Calculated properties

crystal	symmetry	case	functional	ΔE_H (RPBE) [eV]
orthorhombic Au$_{4}$La$_{3}$Ge$_{4}$	No. 71	(107)-oriented surface	RPBE	-0.31